Calculated properties

Compound; Space group; System; Theory; Calculated largest energy gap near the Fermi level [eV]; Calculated occupied-unoccupied gap [eV]
ordered Sn₀.₂₅Si₀.₇₅O₂; C2, No. 5; Ge_Si center (site 2 of 2), site fraction 1/6; PBEsol; 3.446; 3.446